First-principles data

| crystal | space group | case | method | remark | result |
|---|---|---|---|---|---|
| Ta$_{2}$W$_{5}$ | C2/m | - | DFT-r2SCAN | - | shortest Ta–X distance (X in the first shell) 2.762 Å; longest center-to-vertex distance in the Ta coordination polyhedron 3.206 Å |
| Cr3Co | Pm-3n | +0.8% uniaxial strain along [001] | DFT (LDA) | - | net spin moment 0.17 μB per atom |
| CaSe | R$\bar{3}$m | - | r2SCAN+D3(BJ) | - | harmonic average of the effective mass of holes over crystal directions 1.086 m₀ |
| Ti$_{2}$CoNi$_{2}$Si$_{4}$ | P$\bar{3}$m1 | - | WC | doubtful: it includes the strain energy of another functional's geometry | heat of formation -0.59 eV/atom |